trirutile ZnTa2O6, Ge(O) (site 1 of 2), substitution level 1/24
functional: r²SCAN
substitution energy E_sub: 8.7 eV

Ag2MnGeS4 in #82, As(S), substitution level 1/16
functional: r²SCAN
substitution energy E_sub: 1.7 eV

Ti3Nb2C2N3 in #139, P(N) (next to 2 Nb and 4 Ti), substitution level 1/15
functional: HSE06
remark: doubtful: it includes the strain energy of another functional's geometry
substitution energy E_sub: 2.8 eV

Mg3TiRh4 in #123, Cu(Rh), substitution level 1/16
functional: LDA
remark: doubtful: it includes the strain energy of another functional's geometry
substitution energy E_sub: 0.7 eV

Sc2IrPd3Si4 in #21, Ni(Pd) (4-fold site), substitution level 1/9
functional: PBEsol
substitution energy E_sub: 0.0 eV

Cd3ZnSe2Te2 in Pm, S substituting for Se (next to 3 Cd and 1 Zn), 1 in 8
functional: TM
remark: doubtful: it includes the strain energy of another functional's geometry
substitution energy E_sub: -0.1 eV

Ti2CSi in P63/mmc, Ga substituting for Si, 1 in 8
functional: PBEsol
substitution energy E_sub: 0.2 eV

NiCo2S4 in #141, Sb(Ni), substitution level 1/4
functional: PET-OMat-S (machine-learned potential)
substitution energy E_sub: 2.0 eV

L12-ordered Fe3Pt, Ge(Fe), substitution level 1/24
functional: PET-OMat-S (machine-learned potential)
substitution energy E_sub: -0.3 eV

RuRhGa2 in #123, Au(Rh), substitution level 1/8
functional: PBEsol
substitution energy E_sub: 1.1 eV

D022 NbPd3 in #139, Cd(Nb), substitution level 1/9
functional: rev-vdW-DF2
remark: doubtful: it includes the strain energy of another functional's geometry
substitution energy E_sub: 0.7 eV

LiLuC2O6 in #148, In(Lu), substitution level 1/4
functional: LDA
remark: doubtful: it includes the strain energy of another functional's geometry
substitution energy E_sub: 5.1 eV

NbRu3Al2 in P4/mmm, Ga substituting for Al, 1 in 8
functional: PBEsol
substitution energy E_sub: 0.6 eV

Ag3SnSe4 in #121, Cu(Ag) (site 2 of 2), substitution level 1/12
functional: PBEsol
substitution energy E_sub: -0.3 eV

YPt4Ga2Al in R-3m, In substituting for Al, 1 in 4
functional: LAK
remark: doubtful: it includes the strain energy of another functional's geometry
substitution energy E_sub: 1.9 eV

Sr4SnO6 in #167, Pb(Sn), substitution level 1/4
functional: r2SCAN+rVV10
substitution energy E_sub: 2.8 eV

HfRh6Ge3P in #187, Ga(Ge), substitution level 1/9
functional: HSE06
remark: doubtful: it includes the strain energy of another functional's geometry
substitution energy E_sub: 0.0 eV

Al8AsSb7 in #156, P(Sb) (site 2 of 7), substitution level 1/21
functional: PBEsol
substitution energy E_sub: -0.7 eV

In6AlAs6Sb in #8, Si(As) (site 2 of 6), substitution level 1/18
functional: r2SCAN+D3(BJ)
remark: doubtful: it includes the strain energy of another functional's geometry
substitution energy E_sub: 1.6 eV

Li7TaO6 in #146, Pt(Li) (site 1 of 3), substitution level 1/28
functional: PBEsol
substitution energy E_sub: 6.3 eV

beta-InSe in P63/mmc, Nb substituting for Se, 1 in 16
functional: HSE06
remark: doubtful: it includes the strain energy of another functional's geometry
substitution energy E_sub: 5.1 eV

SnGe2Si5 in #38, Pb(Sn), substitution level 1/4
functional: r2SCAN+SOC
remark: doubtful: it includes the strain energy of another functional's geometry
substitution energy E_sub: 0.7 eV

WPt2 in Immm, Mg substituting for W, 1 in 9
functional: r2SCAN+D3(BJ)
substitution energy E_sub: -0.7 eV

anti-ReO3 Cu3N, vanadium replacing Cu, substitution level 1/24
functional: PET-OMat-S (machine-learned potential)
substitution energy E_sub: 0.4 eV

MgCd3Zn2Se6 in #8, S(Se) (site 4 of 6), substitution level 1/18
functional: LDA
remark: doubtful: it includes the strain energy of another functional's geometry
substitution energy E_sub: -0.4 eV

Ta2W3S5Se5 in #8, P(Se) (site 1 of 5), substitution level 1/15
functional: optB86b-vdW
remark: doubtful: it includes the strain energy of another functional's geometry
substitution energy E_sub: 1.2 eV

Ga3Al2B3P8 in P222, Si substituting for Ga (site 2 of 2), 1 in 6
functional: PBEsol
remark: doubtful
substitution energy E_sub: 0.9 eV

CdInSbTe in #160, Bi(Sb), substitution level 1/7
functional: HSE06
remark: doubtful: it includes the strain energy of another functional's geometry
substitution energy E_sub: 0.4 eV

Bi3SbSeTe5 in R3m, S substituting for Se, 1 in 4
functional: optB86b-vdW
remark: doubtful: it includes the strain energy of another functional's geometry
substitution energy E_sub: -0.1 eV

Mg3Cd4S6Se in Cm, As substituting for S (site 2 of 6), 1 in 12
functional: LDA
remark: doubtful: it includes the strain energy of another functional's geometry
substitution energy E_sub: 3.4 eV

Mg3Zr4 in #176, Al(Mg), substitution level 1/12
functional: PET-OMat-S (machine-learned potential)
substitution energy E_sub: -0.6 eV

MgAgCuIn in #216, Au(In), substitution level 1/8
functional: PBEsol
remark: doubtful
substitution energy E_sub: -0.5 eV